DFT results

crystal & system & functional & remark & result \\
\hline
m-hafnium oxide & Si atom occupying a Hf lattice site, total magnetic moment 1 μB for q = -1 and 0 μB for q = -2 & HSE06 & the host also self-traps holes; such values missed their lab check & emission width at 0 K (hole capture at charge -2) 0.62 eV \\
beta-silicon nitride & Ge atom occupying a Si lattice site paired with a N vacancy, N site with Si coordination number 3 and average bond distance 1.74 Å, supercell moment 1 μB for charge -2, 0 μB for charge -3, metastable atomic arrangement for charge -2 & HISS & it has rearranged away from the named sites; such values missed their lab check & emission width at 0 K (electron capture at charge -2) 0.56 eV \\